Formula  Symmetry  Functional  Result
Cs2LiAsO4  Cmc21  r2SCAN  ν (strongest Raman line) 818 cm⁻¹; Raman efficiency of the most intense line above 50 cm⁻¹ 29.6 10⁻⁹ per cm and steradian; differential Raman cross-section per unit volume summed over all non-LO lines above 50 cm⁻¹ 184.5 10⁻⁹ per cm and steradian; area of the strongest Raman peak normalized to the total area above 50 cm⁻¹ (LO phonons omitted) 16 %; maximum zone-center phonon frequency without the nonanalytic correction 845 cm⁻¹
Cs$_{2}$MgBr$_{4}$  Pnma  r2SCAN  ν (strongest Raman line) 166 cm⁻¹; Raman efficiency of the most intense line above 50 cm⁻¹ 49.5 10⁻⁹ per cm and steradian; differential Raman cross-section per unit volume summed over all non-LO lines above 50 cm⁻¹ 100.7 10⁻⁹ per cm and steradian; area of the dominant Raman line normalised to that of the whole spectrum 49 %; maximum zone-center phonon frequency without the nonanalytic correction 330 cm⁻¹